First-principles data

* cubic diamond (carbon), S–H complex (S_C–Hᵢ), lowest-energy structure taken separately for each charge: HSE06 transition level above the valence band top at a hydrostatic volume change of -1.5% (+1/0) 4.073 eV, transition level above the valence band top at a hydrostatic volume change of +1.5% (+1/0) 4.027 eV, transition level above the valence band top at -2% biaxial strain in the (001) plane in the most favourable orientation (+1/0) 3.842 eV, transition level above the valence band top at +2% biaxial strain in the (001) plane in the most favourable orientation (+1/0) 3.566 eV, transition level above the valence band top at -1% strain under uniaxial stress along [110] in the most favourable orientation (+1/0) 3.943 eV, transition level above the valence band top at +1% strain under uniaxial stress along [110] in the most favourable orientation (+1/0) 3.819 eV
* A-lanthanum sesquioxide, Hf–Sr complex (HfLa–SrLa), lowest-energy structure taken separately for each charge: HSE06 (remark: the supercell may bias an open shell's anisotropy; unreliable, as a carrier is only weakly bound; depends on the cell's size; not checked against measurements) transition level above the valence band top at a hydrostatic volume change of -1.5% (-1/-2) 5.031 eV, transition level above the valence band top at a hydrostatic volume change of +1.5% (-1/-2) 4.948 eV, transition level above the valence band top at -2% biaxial strain in the (001) plane (-1/-2) 5.098 eV, transition level above the valence band top at +2% biaxial strain in the (001) plane (-1/-2) 4.755 eV, transition level above the valence band top at -1% strain under uniaxial stress along [100] in the most favourable orientation (-1/-2) 4.969 eV, transition level above the valence band top at +1% strain under uniaxial stress along [100] in the most favourable orientation (-1/-2) 4.964 eV
* cubic Y2O3 (Ia-3), Ca on Y's site next to Si on Y's site, in its lowest form at each charge: HSE06 (remark: the supercell may bias an open shell's anisotropy; its two charges lie on unlike sites or axes; not checked against measurements) transition level above the valence band top at a hydrostatic volume change of -1.5% (+1/0) 1.033 eV, transition level above the valence band top at a hydrostatic volume change of +1.5% (+1/0) 1.080 eV, transition level above the valence band top at -2% biaxial strain in the (001) plane in the most favourable orientation (+1/0) 1.004 eV, transition level above the valence band top at +2% biaxial strain in the (001) plane in the most favourable orientation (+1/0) 0.997 eV, transition level above the valence band top at -1% strain under uniaxial stress along [110] in the most favourable orientation (+1/0) 1.061 eV, transition level above the valence band top at +1% strain under uniaxial stress along [110] in the most favourable orientation (+1/0) 1.040 eV
* alpha-quartz silicon(IV) oxide, B–Zr complex (BSi–ZrSi), lowest-energy structure taken separately for each charge: HSE06 (remark: the supercell may bias an open shell's anisotropy; not checked against measurements) transition level above the valence band top at a hydrostatic volume change of -1.5% (0/-1) 2.052 eV, transition level above the valence band top at a hydrostatic volume change of +1.5% (0/-1) 2.036 eV, transition level above the valence band top at -2% biaxial strain in the (001) plane (0/-1) 2.107 eV, transition level above the valence band top at -1% strain under uniaxial stress along [100] in the most favourable orientation (0/-1) 2.056 eV, transition level above the valence band top at +1% strain under uniaxial stress along [100] in the most favourable orientation (0/-1) 2.013 eV
* sinoite (disilicon dinitride oxide), N–H complex (N_O–Hᵢ), lowest-energy structure taken separately for each charge: HSE06 (remark: the supercell may bias an open shell's anisotropy; not checked against measurements) transition level above the valence band top at a hydrostatic volume change of -1.5% (+1/0) 0.042 eV, transition level above the valence band top at a hydrostatic volume change of +1.5% (+1/0) 0.003 eV, transition level above the valence band top at -2% biaxial strain in the (001) plane (+1/0) 0.170 eV, transition level above the valence band top at -1% strain under uniaxial stress along [100] (+1/0) 0.070 eV
* wurtzite zinc monoxide, Li–S complex (LiZn–SO), lowest-energy structure taken separately for each charge: HSE06 (remark: its two charges lie on unlike sites or axes; not checked against measurements) transition level above the valence band top at a hydrostatic volume change of -1.5% (+1/-1) 0.948 eV, transition level above the valence band top at a hydrostatic volume change of +1.5% (+1/-1) 0.997 eV, transition level above the valence band top at -2% biaxial strain in the (001) plane (+1/-1) 0.900 eV, transition level above the valence band top at +2% biaxial strain in the (001) plane (+1/-1) 1.055 eV, transition level above the valence band top at -1% strain under uniaxial stress along [100] in the most favourable orientation (+1/-1) 0.943 eV, transition level above the valence band top at +1% strain under uniaxial stress along [100] in the most favourable orientation (+1/-1) 0.970 eV
* wurtzite GaN (P63mc), Nb on Ga's site, in its lowest form at each charge: HSE06 (remark: not checked against measurements) transition level above the valence band top at a hydrostatic volume change of -1.5% (+1/0) 3.056 eV, transition level above the valence band top at a hydrostatic volume change of +1.5% (+1/0) 3.020 eV, transition level above the valence band top at -2% biaxial strain in the (001) plane (+1/0) 3.037 eV, transition level above the valence band top at +2% biaxial strain in the (001) plane (+1/0) 2.904 eV, transition level above the valence band top at -1% strain under uniaxial stress along [100] in the most favourable orientation (+1/0) 3.018 eV, transition level above the valence band top at +1% strain under uniaxial stress along [100] in the most favourable orientation (+1/0) 3.018 eV
* α-aluminum(III) oxide (R3̄c), Ge–N complex (GeAl–NO), lowest-energy structure taken separately for each charge: HSE06 (remark: the supercell may bias an open shell's anisotropy; not checked against measurements) transition level above the valence band top at a hydrostatic volume change of -1.5% (+1/0) 1.953 eV, transition level above the valence band top at a hydrostatic volume change of +1.5% (+1/0) 1.979 eV, transition level above the valence band top at -2% biaxial strain in the (001) plane (+1/0) 1.888 eV, transition level above the valence band top at +2% biaxial strain in the (001) plane (+1/0) 1.850 eV, transition level above the valence band top at -1% strain under uniaxial stress along [100] in the most favourable orientation (+1/0) 1.951 eV, transition level above the valence band top at +1% strain under uniaxial stress along [100] in the most favourable orientation (+1/0) 1.954 eV